the reaction cyclo[C(CH2CH3)(O)CHCHCHCHCH]* → PhEt* + O* on Mo(110), PhEt: ethylbenzene by harmonic transition-state theory on rev-vdW-DF2 (remark: this method missed its lab check on barriers) => log10 of the rate constant of the forward reaction in s⁻¹ at 200 °C 12.1, log10 of the rate constant of the forward reaction in s⁻¹ at 300 °C 12.3, log10 of the rate constant of the forward reaction in s⁻¹ at 400 °C 12.4, log10 kb (s⁻¹ per site, unit coverages) at 300 °C -4.6
the reaction acac* + N2H4* → Hacac* + NH2NH* on Ru(0001), Hacac: acetylacetone (enol), acac: acetylacetonate by harmonic transition-state theory on RPBE//rev-vdW-DF2 (remark: close to its periodic image, so may depend on the cell's size; a lower minimum lies just before the saddle) => log10 of the forward rate constant in s⁻¹ at 200 °C, per site at unit coverages 10.8, log10 of the forward rate constant in s⁻¹ at 300 °C, per site at unit coverages 11.1, log10 of the forward rate constant in s⁻¹ at 400 °C, per site at unit coverages 11.2
CHNH2* → NH2* + CH* on Si-terminated C54-TiSi2(111) by harmonic transition-state theory on rev-vdW-DF2 (remark: this method missed its lab check on barriers) => log10 of the rate constant of the forward reaction in s⁻¹ at 200 °C 2.4, log10 of the rate constant of the forward reaction in s⁻¹ at 300 °C 4.2, log10 of the rate constant of the forward reaction in s⁻¹ at 400 °C 5.5, log10 kb (s⁻¹ per site, unit coverages) at 300 °C -4.2
the reaction SiH2I2* → SiH2I* + I* on Ru/Si-terminated CsCl-type RuSi(110) by harmonic transition-state theory on optB88-vdW//rev-vdW-DF2 (remark: the same calculation in rev-vdW-DF2 missed its lab check on barriers; it probably has a faster way to split; only an estimate, as no saddle converged) => log10 of the rate constant of the forward reaction in s⁻¹ at 200 °C 11.0, log10 of the rate constant of the forward reaction in s⁻¹ at 300 °C 11.3, log10 of the rate constant of the forward reaction in s⁻¹ at 400 °C 11.5, log10 kb (s⁻¹ per site, unit coverages) at 300 °C 4.7, common logarithm of the reaction probability per molecule striking the surface from the gas at 300 °C 0.0